DFT results

the gas-phase reaction SbH2(OEt) → SbH2(OH) + C2H4 by transition-state theory on ωB97M(2)//PBE0-D3(BJ) (remark: not checked against measurements) -> log10(k∞/s⁻¹) at 200 °C -15.2, log10(k∞/s⁻¹) at 300 °C -10.1, log10(k∞/s⁻¹) at 400 °C -6.5
wurtzite AlN (P63mc), C on N's site next to Ge on Al's site, charge +1, Cs symmetry, atom: the defect's C, with 1 Ge and 3 Al as neighbours by RPBE at r2SCAN's lattice -> ωE (stiffest axis, all other atoms clamped) 751 cm-1
vacancy of In beside a vacancy of Se in free-standing monolayer InSe by dielectric-dependent range-separated hybrid r2SCAN (remark: such values missed their lab check) -> ε(+1/0) − Ev 1.51 eV, Ec − ε(+1/0) 1.67 eV, (+1/0) charge transition level relative to the vacuum level -5.43 eV, ε(0/-1) − Ev 1.69 eV, Ec − ε(0/-1) 1.49 eV, (0/-1) charge transition level relative to the vacuum level -5.26 eV
AlH(N(CH3)3) adsorbed on Al-terminated θ-CuAl2(001) by RPBE//rev-vdW-DF2 (remark: the same calculation in rev-vdW-DF2 missed its lab check) -> formation energy w.r.t. Al(s) + CH4(g) + NH3(g) + H2(g) 2.83 eV
the gas-phase dissociative electron attachment e⁻ + AsOBr3 → AsOBr2⁻ + Br by CCSD(T)//ωB97X-D3(BJ) (remark: not checked against measurements) -> thermodynamic threshold (T = 0 K) -2.00 eV
Nb-Pt compound NbPt3 (Pmmn), r2SCAN-optimized geometry with lattice parameters a < c < b by GGA-PBEsol -> G/A (ballistic) across (111) 0.512 ×10¹⁵ S/m²
N-Si2 dangling bond near the polar Al0.25Ga0.75N/Si3N4 interfaces, 3.3 Å into the amorphous Si3N4 from interface 1, the metal face, (0001), of Al0.25Ga0.75N against Si3N4, total charge 0, reaction: N-H + H′2 → N-H′ + HH′ by r²SCAN (remark: one path at one site in one model; not checked against measurements) -> Ea,fwd 1.83 eV, reverse activation energy 1.83 eV, reaction energy ΔEr (EFS − EIS) 0.00 eV
gas-phase dissociative ionization e⁻ + SnMeF2 → SnMeF⁺ + F + 2 e⁻ by r2SCAN-D4//ωB97X-D3(BJ) (remark: not checked against measurements) -> thermodynamic threshold (T = 0 K) 12.27 eV